Simulation summary

the (110) MnRh5In4 surface [#123] (6.7 Å film) was studied in GGA-PBEsol, where its magnetic moment per atom equals 0.41 μ_B/atom.

The (110) surface of MnFe2PdNi2 [P4/mmm] (3.7 Å film) was studied in r2SCAN+rVV10, where its magnetic moment per atom equals 2.10 μ_B/atom.